Formula; Space group; System; Functional; Remark; Surface energy [J/m²]; lab value
Ni; Fm-3m; (100) surface; r2SCAN; -; 2.56; Ni (Fm-3m): mean surface energy 2.28 J/m² (solid-vapor surface)
Sr₃Ta₂O₈; R-3m; (10-11) facet; r2SCAN; -; 1.13; -
ZnSnBi₂; I-42d; (1 1 0) facet; r2SCAN+rVV10; -; 0.52; -
Bi₄TeSe₂; R-3m; (10-11) facet; r2SCAN+D4; -; 0.45; -
Na₅AsS₄Br₂; Amm2; (1 2 0) facet; r2SCAN+rVV10; perhaps lowered by a distortion; 0.39; -
MgAlSi; Pnma; (0 1 3) facet; r2SCAN; -; 0.73; -
Ag2ZnBr2Cl2; C2; (110) surface; r2SCAN+rVV10; perhaps lowered by a distortion; 0.32; -
SrNdInO4; I4mm; (101) surface; r2SCAN; perhaps lowered by a distortion; 0.91; -
RhAsS; P2₁3; (2 1 0) facet; r2SCAN+rVV10; -; 1.85; -
NaGaTe₂; I4/mcm; (2 1 1) facet; r2SCAN+rVV10; -; 0.36; -
Pb₄Zr₃TeO₁₃; R3m; (10-11) facet; r2SCAN+rVV10; may be polar; 1.15; -
NaSi₂N₃; Cmc2₁; (0 1 0) facet; r2SCAN+rVV10; -; 2.05; -
Ta₇W₅; Cmmm; (1 1 0) facet; r2SCAN; -; 3.25; -
monoclinic N2O4; P21/c; (10-1) surface; r2SCAN+rVV10; -; 0.16; -
Fe₂CoAl; Immm; (0 0 1) facet; r2SCAN; -; 2.34; -
Na₃NdBr₆; R3; (0001) facet; r2SCAN+rVV10; -; 0.18; -